Calculated properties

Within scalar-relativistic r2SCAN, an isolated system of one neutral sodium atom and one neutral palladium atom (state: lowest found, energy reference: free atoms) (remark: not checked against measurements) is found to have an E_int at R = 0.5 Å of 987.8 eV, an E_int at R = 0.6 Å of 554.0 eV, an E_int at R = 0.7 Å of 330.8 eV, an E_int at R = 0.8 Å of 205.8 eV, an E_int at R = 0.9 Å of 131.0 eV and an E_int at R = 1 Å of 83.82 eV. an isolated system of one neutral manganese atom and one neutral selenium atom (state: lowest found, energy reference: free atoms) was studied in scalar-relativistic CCSD(T) (remark: not checked against measurements), where its E_int at R = 0.4 Å equals 2716.0 eV, its E_int at R = 0.45 Å equals 1892.1 eV, its E_int at R = 0.5 Å equals 1362.8 eV, its E_int at R = 0.6 Å equals 770.3 eV, its E_int at R = 0.7 Å equals 463.3 eV and its E_int at R = 0.8 Å equals 283.5 eV.